We ran GGA-PBEsol on LuNi<sub>2</sub>Ge<sub>2</sub> in No. 139 (relaxed using the r2SCAN functional) and found that its (ρ₀λ)_a, constant mean free path is 12.2 ×10⁻¹⁶ Ω m², its c-axis ρ₀λ figure of merit in the constant-mean-free-path approximation is 8.39 ×10⁻¹⁶ Ω m² and its ρλ product (constant mean free path, from the direction-averaged conductivity) is 10.6 ×10⁻¹⁶ Ω m². When the reaction SiBr3N(CH3)2* → N(CH3)2* + SiBr3* on Si-terminated hexagonal MoSi2(10-11) is calculated with harmonic transition-state theory on optB88-vdW//rev-vdW-DF2 (remark: the same calculation in rev-vdW-DF2 missed its lab check on barriers; a lower path, on which other bonds change too, may exist), the decadic logarithm of the forward rate coefficient in s⁻¹ at 200 °C is -1.8, the decadic logarithm of the forward rate coefficient in s⁻¹ at 300 °C is 0.8, the decadic logarithm of the forward rate coefficient in s⁻¹ at 400 °C is 2.6 and the reactive sticking coefficient at 300 °C (log10) is -10.1. We ran r2SCAN-D4//ωB97X-D3(BJ) on the gas-phase dissociative electron attachment e⁻ + CF3CH2OH → CF2CH2OH + F⁻ (parent molecule: 2,2,2-trifluoroethanol) (remark: not checked against measurements) and found that its E<sub>th</sub> (thermochemical, 0 K) is 1.98 eV. When a Zn atom (bonded to 5 O at 1.95 to 2.31 Å) in non-crystalline Ga-Zn oxide of metal composition Ga:Zn = 1:5 (pristine structure from quench run 2) is calculated with r2SCAN with semicore states (remark: such values missed their lab check; a learned potential made the glass; the sign means little, as η is near 1), the ⁶⁷Zn quadrupole coupling C_Q (eQV_zz/h) is -13.5 MHz. When a native phosphorus interstitial (P<sub>i</sub>) in zinc-blende GaP in No. 216 (charge 0, spin 1/2, about Cs symmetry, nucleus: P with 4 Ga at 2.33 to 2.37 Å, 4.66 Å from the atom with the most spin, mean of 2 alike) is calculated with r2SCAN on HSE06 geometries (remark: the isotropic part lacks core polarization), the isotropic hfcc a(³¹P) is 82.1 MHz and the ³¹P anisotropic hyperfine coupling constant b (A∥ = a + 2b) is 10.6 MHz. When the product complex of the gas-phase silylation Cu(iPr-amd) + Si2H6 → Cu(SiH3) + SiH3N(C(CH3)(NCH(CH3)2))(CH(CH3)2) (singlet; iPr-amd: N,N'-diisopropylacetamidinate) is calculated with r2SCAN-D4//ωB97X-D3(BJ) (remark: not checked against measurements), the relative enthalpy at 298 K (vs. separated reactants) is -189.0 kJ mol⁻¹. When the reaction [C5H9O2]* + Hf(NMe2)4 → NMe2* + [C5H9O2]Hf(NMe2)3 (Hf(NMe2)4 = tetrakis(dimethylamido)hafnium) at a full inhibitor layer of pivalic acid (bound by tBuCOOH + OH* → C5H9O2* + H2O; 2.8 per nm²), less one molecule per cell, on non-crystalline SiO<sub>2</sub> with 4.1 surface OH groups per square nanometer (1.45 nm² surface unit cell) is calculated with ωB97M-V//r2SCAN+rVV10 (remark: not checked against measurements; one patch of a glass that a learned potential made; the slab has a lower form), the adsorbed-product state energy with respect to the isolated reactants is -1.72 eV. When SiHCH₂CHCH₂(ads) → SiCH₂CHCH₂(ads) + H(ads) on Si-terminated NiSi₂(111) is calculated with optB88-vdW//rev-vdW-DF2 (remark: not checked against measurements), the reaction energy with each species adsorbed separately is 0.12 eV. When CH<sub>3</sub>OH* on Al-terminated Al<sub>3</sub>Ta(110) is calculated with optB88-vdW//rev-vdW-DF2 (remark: the same calculation in rev-vdW-DF2 missed its lab check on binding energies), the harmonic free energy of adsorption at 10 Pa and 200 °C is 0.43 eV, the harmonic free energy of adsorption at 10 Pa and 300 °C is 0.66 eV and the harmonic free energy of adsorption at 10 Pa and 400 °C is 0.89 eV. We ran LAK on r2SCAN geometries on an O vacancy (charge +1; the missing O was bonded to 1 In, 1 Ga and 1 Zn; nearest metals Ga at 1.7 Å, Zn at 1.9 Å, In at 2.1 Å, Zn at 3.3 Å and In at 3.4 Å) in amorphous mixed oxide of indium, gallium and zinc in the atomic proportions 2:1:2 (remark: not checked against measurements; a learned potential made the glass; this form is never the stable one in HSE06) and found that its standard deviation of the full EPR spectrum due to In, Ga and H hyperfine splittings is 55.8 mT, its standard deviation of the complete electron paramagnetic resonance line shape from hyperfine coupling to all indium, gallium and hydrogen nuclei but the single largest contributor is 27.4 mT and its normalized participation ratio of the spin density (~160-atom cell) is 0.079. When an In atom (bonded to 6 O; 2.81 Å from the defect) at interstitial H (charge +1; as a hydroxyl; nearest metals Ga at 2.5 Å, Zn at 2.6 Å, In at 2.8 Å, In at 2.8 Å and In at 3.0 Å) in amorphous mixed oxide of indium, gallium and zinc in the atomic proportions 2:2:1 is calculated with HSE06 on r2SCAN geometries (remark: such values missed their lab check, which had only other elements; a learned potential made the glass), the C_Q(¹¹⁵In) is -285 MHz. We ran CCSD(T)//PBE0-D3(BJ) on the gas-phase reaction SiH2Cl2 + H2O → SiH2Cl(OH) + HCl (remark: not checked against measurements; the barrier from the reactants' complex may be much higher) and found that its enthalpy of activation, ΔH‡, at T = 298 K for a single step, with separated reactants as the zero of enthalpy is 64.2 kJ mol⁻¹. We ran r2SCAN-D4//PBE0-D3(BJ) on the gas-phase reaction SnMe(NMe2)3 + H2O → Sn(NMe2)3(OH) + CH4 (remark: not checked against measurements) and found that its 298 K reaction enthalpy is -50.9 kJ mol⁻¹. When CH<sub>3</sub>CH(CH)NC(CH<sub>3</sub>)NCH(CH<sub>3</sub>)CH<sub>3</sub>(a) → CH<sub>3</sub>CH(CH<sub>3</sub>)NC(CH<sub>3</sub>)N(a) + CH<sub>3</sub>CHCH(a), CoAl(110), Al/Co termination is calculated with harmonic transition-state theory on rev-vdW-DF2 (remark: this method missed its lab check on barriers; the program warned about an electronic state), the decadic logarithm of the forward rate coefficient in s⁻¹ at 200 °C is 5.7, the decadic logarithm of the forward rate coefficient in s⁻¹ at 300 °C is 7.0, the decadic logarithm of the forward rate coefficient in s⁻¹ at 400 °C is 8.0 and the log10 of the reverse rate coefficient in s⁻¹ per surface site at 300 °C, for unit coverages of the reacting species is -0.3. We ran DD-r2SCAN on rhodium on the zirconium site (Rh<sub>Zr</sub>) in monoclinic ZrO<sub>2</sub> in No. 14 (total magnetic moment 3 μB for q = +2 and 2 μB for q = +1) (remark: the same atoms are lower as another defect; the carrier changes its orbital on the way; the host also self-traps holes; from an extrapolated curve; such barriers missed their lab check, and real ones can be far lower) and found that its classical barrier for hole capture at charge state +1 (configuration-coordinate diagram) is 0.02 eV. We ran HSE on Rh on Ga's site in wurtzite GaN in P63mc (in its lowest form at each charge) (remark: not checked against measurements) and found that its hydrostatic strain-induced shift in formation energy for charge state q = +1 at ΔV/V = -1.5%, with E<sub>F</sub> at the valence band maximum is 57 meV, its hydrostatic strain-induced shift in formation energy for charge state q = +1 at ΔV/V = +1.5%, with E<sub>F</sub> at the valence band maximum is -55 meV, its change in defect formation energy at -2% biaxial strain in the (001) plane for charge state +1, with the Fermi level at the VBM is 271 meV, its change in defect formation energy at +2% biaxial strain in the (001) plane for charge state +1, with the Fermi level at the VBM is -132 meV, its formation energy at -1% strain under [100] uniaxial stress relative to the unstrained crystal, charge state +1, energetically most favourable orientation, Fermi level at the valence band maximum is 46 meV and its formation energy at +1% strain under [100] uniaxial stress relative to the unstrained crystal, charge state +1, energetically most favourable orientation, Fermi level at the valence band maximum is -54 meV. When gaseous Zn(NHtBu) (name: (tert-butylamido)zinc) is calculated with ωB97M-V//ωB97X-D3(BJ), the E(anion, optimized) − E(anion, neutral geometry) is -0.13 eV. We ran HSE06 on r2SCAN geometries on an O atom (bonded to 4 Zn; 2.92 Å from the defect) at interstitial H (charge +1; as a hydroxyl; nearest metals Zn at 2.3 Å, Zn at 2.4 Å, Zn at 2.4 Å, Zn at 2.6 Å and Zn at 2.7 Å) in amorphous mixed oxide of indium, gallium and zinc in the atomic proportions 1:1:4 (remark: such values missed their lab check; a learned potential made the glass; includes a lasting rearrangement of the glass) and found that its electric quadrupole coupling constant C_Q of the O-17 nucleus is 3.20 MHz. When a Ga atom (neighbours O at 1.92, 1.97, 1.97, 1.99 and 2.05 Å; H at 1.72 Å; nearest metal Ga at 2.69 Å; 1.72 Å from the defect) at interstitial H (charge -1; as H on metal; nearest metals Ga at 1.7 Å, Ga at 1.8 Å, Ga at 2.6 Å, Ga at 3.2 Å and Ga at 3.4 Å) in amorphous Ga2O3 is calculated with HSE06 ΔSCF on r2SCAN geometries (remark: not checked against measurements; a learned potential made the glass; usually not the lowest form at this charge; without the cell's charged background, about 0.2 eV higher per unit of positive charge), the Ga 2p chemical shift in binding energy, referenced to the average of all Ga sites in the defect-free film is -0.92 eV. We ran r2SCAN + SOC + Boltzmann transport with a constant mean free path on BaCd in No. 221 (relaxed using the r2SCAN functional) (remark: the same calculation in r2SCAN missed its lab check) and found that its weak-field ordinary Hall coefficient at 295 K is 1.82 ×10⁻¹⁰ m³/C. When P substituting for Ru at the Σ5 (210)[001] symmetric tilt grain boundary in CsCl-type RuAl (substituting on the most open Ru site, one solute atom per 1.19 nm²) is calculated with r²SCAN (remark: not checked against measurements), the solute segregation energy, referenced to a substitutional site in bulk RuAl (negative values favour segregation) is -2.69 eV. We ran r2SCAN ΔSCF on the complex formed by fluorine on the oxygen site and fluorine on the oxygen site (F<sub>O</sub>–F<sub>O</sub>) in α-Al<sub>2</sub>O<sub>3</sub> in No. 167 (charge 0, atom: F with 2 Al at 1.74 to 1.82 Å, part of the defect) (remark: such values missed their lab check, which had only other elements) and found that its F 1s core-level binding energy shift relative to substitutional F on the O site in charge state +1 is -2.10 eV, its initial-state F 1s binding-energy shift with respect to the F_O defect with charge +1 is -2.06 eV and its final-state component of the F 1s CLS (vs. F_O with q = +1) is -0.04 eV. We ran ωB97M-V//ωB97X-D3(BJ) on the gas-phase dissociative electron attachment e⁻ + hfac → CF3CCHC(O)CF3 + O⁻ (parent molecule: the neutral radical of the hexafluoroacetylacetonato ligand) (remark: not checked against measurements) and found that its E<sub>th</sub> (thermochemical, 0 K) is 3.96 eV. We ran CCSD(T)//ωB97X-D3(BJ) on the gas-phase dissociative ionization e⁻ + TaH2Cl2 → TaH2Cl + Cl⁺ + 2 e⁻ (remark: not checked against measurements) and found that its E<sub>th</sub> (thermochemical, 0 K) is 17.92 eV. When the reaction Sn (second layer) + Si (top layer) → Sn (top layer) + Si (second layer) (direct exchange between the top two layers; the two bonded atoms swap places directly, with no adatom or vacancy to help) on 2×1-reconstructed clean Si(001) surface at +1.5% biaxial in-plane strain (surface cell area 2.44 nm²) is calculated with r2SCAN+rVV10 (remark: not checked against measurements; a bare dimer is flat rather than buckled in some state; on this stretched face a flat dimer may be lower), the forward activation energy is 1.29 eV and the reverse reaction barrier measured from an intermediate is 1.73 eV. We ran RPBE//rev-vdW-DF2 on the reaction Ti(CH3NCH2)(N(CH3)2)Cl2* → Ti(N(CH3)2)Cl2* + CH3NCH2* on Si-terminated C54-TiSi2(111) (remark: only an estimate, as no saddle converged) and found that its activation barrier relative to the adsorbed reactant is 0.63 eV. When the step from cyclo[CH(O)CHCH<sub>2</sub>CHCHCH]* and O* (initial state) to cyclo[CCH(O)CHCH<sub>2</sub>CHCH]* and OH* (final state) on the Ir(211) facet is calculated with rev-vdW-DF2, the r(C···H) of the scissile bond in the transition structure is 1.48 Å, the d<sub>TS</sub>(H-O), forming bond is 1.14 Å, the abs(ν<sub>imag</sub>) at the TS, rigid slab is 1059 1/cm, the q<sub>Bader</sub>(ads) at the TS is -1.07 e and the ΔE<sub>ZPE</sub>‡ for the forward reaction is -0.16 eV. We ran PBEsol on r2SCAN geometries on germanium diffusion by exchange with a vacancy in TiAl<sub>3</sub> in No. 139 (substitutional on the Al site, paired with V_Al) (remark: not checked against measurements; an upper bound; activation energies built on it missed their lab check) and found that its migration energy in the (001) plane is 0.90 eV, its upper bound on the 3D migration barrier is 1.24 eV and its highest saddle-point energy for solute jumps, relative to the most stable solute–vacancy pair is 0.74 eV. We ran r²SCAN on wurtzite ZnO with Cd on 25% of the cation sites ((0001) film at -2% biaxial strain, one quasi-random Zn36Cd12O48 cell, single domain) (remark: the same calculation in r2SCAN+rVV10 missed its lab check) and found that its piezoelectric charge constant d<sub>33</sub>,f of a clamped film, perpendicular to the film plane is 5.07 pm/V. When the gas-phase dissociation ZnEt2(OH2) → ZnEt(OH2) + C2H5 is calculated with r2SCAN-D4//ωB97X-D3(BJ) (remark: not checked against measurements), the bond strength (BDE, 0 K) is 2.65 eV. We ran PBEsol ΔSCF on r2SCAN+rVV10 geometries on a surface Sn atom (bonded to 5 O, and to O of the adsorbate; 1.4 Å below the adsorbate-free surface's top heavy atom) beside the adsorbed product of the step MoO2Cl2 → MoO2Cl* + Cl* on bare rutile SnO2(110) (coverage 0.78 per nm²) (remark: its lab check passed, but had no case like this; its calibration, in a metal, may not carry over; the product may have lower forms) and found that its Sn 3d5/2 XPS peak position on a binding-energy scale zeroed at the adsorbate-free surface's vacuum level and calibrated with one measured line is 493.01 eV. We ran GGA-PBEsol on iron in an interstitial position (Fe<sub>i</sub>) in polar orthorhombic HfO<sub>2</sub> in No. 29 (ground-state configuration along the migration path) (remark: the supercell may bias an open shell's anisotropy; not checked against measurements) and found that its lowest eigenvalue of the elastic dipole tensor in charge state 0 (positive for lattice expansion) is 11.5 eV, its middle principal value of the elastic dipole tensor P<sub>ij</sub> at q = 0 (positive = expands the crystal) is 12.1 eV and its maximum eigenvalue of the elastic dipole tensor P<sub>ij</sub> for q = 0 (positive = expansive) is 15.5 eV.